Formula; Symmetry; Case; Theory; Result
La₂Ir₄AsP₃; P4̄m2, tetragonal; Sn on the As site (Sn_{As}), 1 in 4; r2SCAN+SOC; mean density of states in a window of roughly ±0.4 eV centred on EF 0.462 states/eV per atom
Ti₃Nb₃Si₄; Amm2, orthorhombic; neutral vacant Ti site (Va_{Ti}) (6-fold site), 30-atom cell; HSE12s; mean density of states in a window of roughly ±0.4 eV centred on EF 0.384 states/eV per atom
Hf₄Se₇Te; P3m1, trigonal; neutral vacant Se site (Va_{Se}) (site 7 of 7), 36-atom cell; optB88-vdW; mean density of states in a window of roughly ±0.4 eV centred on EF 0.322 states/eV per atom
AgCuPS₄; I4̄, tetragonal; As on the P site (As_{P}), 1 in 5; DFT-HSE06; mean density of states in a window of roughly ±0.4 eV centred on EF 0.484 states/eV per atom
Sc₄AgAl₃; Pmmm, orthorhombic; -; DFT-r2SCAN; mean density of states in a window of roughly ±0.4 eV centred on EF 0.626 states/eV per atom
Ti₃AlC; R3̄m, rhombohedral; Pd on the Al site (Pd_{Al}), 1 in 7; mBEEF; mean density of states in a window of roughly ±0.4 eV centred on EF 0.632 states/eV per atom
La2Au4GaGe3; P-4m2; -; DFT-r2SCAN; mean density of states in a window of roughly ±0.4 eV centred on EF 0.346 states/eV per atom
Sc₃Co₂In₄; P6̄, hexagonal; neutral vacant Co site (Va_{Co}) (9-fold site), 27-atom cell; HISS; "mean density of states in a window of roughly ±0.4 eV centred on EF 0.258 states/eV per atom; DOS spin polarization near EF 7.91 %; net spin magnetisation per cell 1.455 Bohr magnetons; largest on-site spin moment 1.425 Bohr magnetons"